First-principles data

At the r2SCAN meta-GGA level, a neutral Mo vacancy (V$_{\mathrm{Mo}}$) (site 3 of 8) in Mo$_8$P$_5$ (Pm) (26-atom cell) shows a density of states within about 0.4 eV of the Fermi level of 0.586 states/eV per atom.